Q: What does r²SCAN's bands fitted to HSE06's (with spin-orbit coupling) give for YVNi2Sn2 in R3m, no. 160?
A: The Eg of the adopted band structure in HSE06 with spin-orbit interaction is 0.56 eV.

Q: What does AMSET without the carriers' screening of phonons (r²SCAN's bands fitted to HSE06's, with spin-orbit coupling) give for AgCd2AlTe4 in I-42m, no. 121?
A: The n-type Seebeck coefficient S (10¹⁹ cm⁻³, 900 K, AMSET) is -195 μV/K, the Fröhlich scattering rate for electrons in the pristine material at 900 K is 90.2 per ps and the POP share of the total electron scattering rate at 900 K (pure crystal) is 91 %.

Task: estimate the GGA-PBEsol result for the (111) facet of Y4Pd3Ga16 in P4/mmm, no. 123.
Answer: work function φ 3.93 eV

Task: estimate the r²SCAN+rVV10 result for ordered Mg0.5Zn0.5Te in Pmn21, no. 31.
Answer: shear modulus μ 18 GPa and Young's modulus 47 GPa

Task: estimate the Boltzmann equation in r²SCAN+rVV10, with Sb's mass set to 74.9 result for BaSrMgSb2 in Cmc21, no. 36 (temperature: 300, mass of: Sb, mass: 74.9).
Answer: directionally averaged κL at 300 K from the r2SCAN phonon BTE with one element's mass altered 1.91 W m⁻¹ K⁻¹, lattice thermal conductivity along the most conductive direction at 300 K (BTE, r2SCAN, atomic mass of one element changed) 2.49 W m⁻¹ K⁻¹, lattice thermal conductivity along the least conductive direction at 300 K (BTE, r2SCAN, one element's atomic mass modified) 1.45 W m⁻¹ K⁻¹, κ_lat anisotropy ratio (max/min) at 300 K from the r2SCAN phonon BTE with mass substitution on a single element 1.72, isotopically pure average lattice thermal conductivity at 300 K (r2SCAN, BTE, one element's mass changed) 1.92 W m⁻¹ K⁻¹ and r²SCAN BTE mode-averaged phonon linewidth normalized by frequency at 300 K with mass substitution on one element 1.67 %

Q: What does r²SCAN give for NbMo5 in Cmmm, no. 65?
A: The calculated VBM–CBM gap is 0.00 eV.

Q: What does HSE give for Tm2O2(CN2) in P-3m1 (temperature: 300)?
A: The κL along c at 300 K (HSE06, phonon BTE) is 6.38 W m⁻¹ K⁻¹.

Task: estimate the Meep, on r²SCAN with the gap of HSE06 result for tetragonal PbTiO3 in P4mm, no. 99.
Answer: wire grid polarizer contrast ratio at 248 nm 23.7 dB and transmittance of the wire-grid polariser at a wavelength of 248 nm 41 %

Task: estimate the GGA-PBEsol result for Fe6Ge5 in C2/m, no. 12.
Answer: average phonon-limited current spin polarization 70 %, phonon-limited current spin polarization P, maximized over direction 74 %, unsigned mean current spin polarisation with phonon scattering alone 70 % and e-ph-limited resistivity at 300 K, minimised over current direction 138.64 μΩ-cm

Task: estimate the DD-RSH-CAM with spin-orbit coupling result for MoSb2O6 in P-1, no. 2.
Answer: calculated VBM–CBM gap 2.69 eV

Q: What does HSE give for Ba2CaP2 in Cmc21, no. 36?
A: The calculated VBM–CBM gap is 1.63 eV.

Q: What does HSE give for stannite-type Cu2ZnGeS4?
A: The calculated minimum vertical gap between the valence and conduction bands is 1.64 eV.
Measurements on it find a band gap of 2.25 eV (stannite, 300 K, direct).

Q: What does G0W0 from r²SCAN, before the exciton give for AgGaTe2 in I-42d?
A: The calculated fundamental gap from G0W0 without electron–hole interaction is 1.23 eV.

Task: estimate the r²SCAN+U result for Ca2FeCrO5 in Pnma, no. 62.
Answer: D_calc 4.06 g/cm3 and E_hull (compound itself excluded from the hull) 10 meV/atom

Q: What does r²SCAN give for Sc4IrIn3 in P4/mmm, no. 123?
A: The hyperbolic bandwidth is 0.00 eV, the CIELAB chroma is 3, the CIE L* is 75, the a* (redness/greenness) is -2, the yellowness (b*) is 3 and the minimum plasma frequency over polarization directions is 2.72 eV.

Task: estimate the r²SCAN result for the (100) facet of ScPtAl in Pnma, no. 62.
Answer: work function φ 3.01 eV

Task: estimate the r²SCAN, of the electrons alone, at long wavelengths result for CaBi2Te4 in R-3m, no. 166.
Answer: optical birefringence 0.650 and RI 3.730

Task: estimate the optB86b-vdW result for Sr2H2Te in I4/mmm, no. 139.
Answer: E_form -1.11 eV per atom

Task: estimate the Boltzmann equation in r²SCAN, with Cd's mass set to 65.4 result for Cd4Ta2O9 in P-3c1, no. 165 (temperature: 300, mass of: Cd, mass: 65.4).
Answer: directionally averaged κL at 300 K from the r2SCAN phonon BTE with one element's mass altered 3.93 W m⁻¹ K⁻¹, lattice thermal conductivity along the most conductive direction at 300 K (BTE, r2SCAN, atomic mass of one element changed) 4.14 W m⁻¹ K⁻¹, lattice thermal conductivity along the least conductive direction at 300 K (BTE, r2SCAN, one element's atomic mass modified) 3.83 W m⁻¹ K⁻¹, κ_lat anisotropy ratio (max/min) at 300 K from the r2SCAN phonon BTE with mass substitution on a single element 1.08, isotopically pure average lattice thermal conductivity at 300 K (r2SCAN, BTE, one element's mass changed) 3.98 W m⁻¹ K⁻¹ and r²SCAN BTE mode-averaged phonon linewidth normalized by frequency at 300 K with mass substitution on one element 3.27 %

Q: What does Boltzmann equation in PET-MAD, on a structure that the potential relaxed and DFT didn't give for SnO2 in Pbcn, no. 60 (temperature: 300, grain: 20)?
A: The off-diagonal share of the lattice thermal conductivity at 300 K in an MLIP-based BTE calculation is 1.03 %, the relative weight of the four-phonon channel in the scattering of phonons that carry heat, from MLIP-based Boltzmann transport at 300 K is 2.8 %, the thermal-conductivity-weighted median phonon mean free path at 300 K from the BTE with a machine-learning interatomic potential is 99.5 nm, the a-axis lattice thermal conductivity at 300 K (BTE, machine-learned potential) is 27.52 W m⁻¹ K⁻¹, the κph,b (300 K, MLIP + BTE) is 24.49 W m⁻¹ K⁻¹ and the κL along c at 300 K (MLIP-BTE) is 31.12 W m⁻¹ K⁻¹.
In the lab, SnO2 (rutile, P42/mnm) shows a thermal conductivity of 55 W/(m K) (in the basal plane). In the lab, SnO2 (tetragonal, P42/mnm) shows a thermal conductivity of 51.4 W/(m K) (single crystal, along c, 298 K, laser flash).

Task: estimate the TASK result for 2H-MoS2 in P63/mmc, no. 194.
Answer: calculated VBM–CBM gap 1.14 eV

Q: What does DD-r²SCANH with spin-orbit coupling give for Sc2GeO5 in C2/c, no. 15?
A: The calculated VBM–CBM gap is 7.53 eV.

Q: What does anisotropic Eliashberg theory in r²SCAN give for Ta2V3Si in P63/mmc, no. 194?
A: The r2SCAN superconducting critical temperature from the anisotropic Eliashberg equations is 9.4 K.

Task: estimate the phonons alone in r²SCAN, at 300 K result for NdMg5Sb4 in P-3m1, no. 164.
Answer: electron mean free path λ at 300 K (r2SCAN) 7.2 nm

Task: estimate the r²SCAN, of the electrons alone, at long wavelengths result for KVTeO6 in P-31c, no. 163.
Answer: optical birefringence 0.575 and RI 1.988

Task: estimate the r²SCAN result for W4Co2C in Fd-3m.
Answer: maximum local magnetic moment 0.97 μB, spontaneous magnetization 0.24 T, magnitude of the spin polarisation P at the Fermi energy 35 % and FM stabilisation energy against the most favourable competing order 11 meV per magnetic atom

Q: What does G0W0 from HSE06, with spin-orbit coupling where it matters, averaged at 300 K give for Ag2HgGeTeSe3 in Cm, no. 8 (start: HSE06, carriers: electrons)?
A: The average electron effective mass (G0W0) is 0.09 mₑ.

Q: What does r²SCAN give for the (010) facet of HgIn4Te3 in P2/c, no. 13?
A: The specific surface energy is 0.25 J/m².

Task: estimate the r²SCAN+rVV10 result for MgAuGa in P-62m, no. 189.
Answer: shear modulus μ 37 GPa and Young's modulus 98 GPa

Q: What does Eliashberg theory (on r²SCAN's linear response, with PBEsol's spin-orbit correction) give for ordered Ta0.75Nb0.25C in Cmmm, no. 65?
A: The clean-limit coherence length (r2SCAN, with any SOC correction) is 49 nm, the λ⟨ω²⟩ (r2SCAN, with any SOC correction) is 1246 meV² and the logarithmic average phonon frequency ω_log in r2SCAN, including any spin-orbit correction is 21.5 meV.

Task: estimate the r²SCAN result for Y4CoCu3 in Pmm2.
Answer: ωp,mid/ωp,max (principal values) 0.94, total solar absorptance of a smooth, flat surface 39 %, visible light transmittance of a film 200 nm thick 0.00 %, −ε′/ε″ (555 nm) 0.48, optical reflectivity at a wavelength of 555 nm 58 % and reflectance contrast between polarisations at 555 nm 14 points

Task: estimate the r²SCAN result for clinopyroxene CaZnGe2O6 in C2/c, no. 15.
Answer: D_calc 4.82 g/cm3, E_hull (compound itself excluded from the hull) 10 meV/atom and cohesive energy Ec 4.99 eV per atom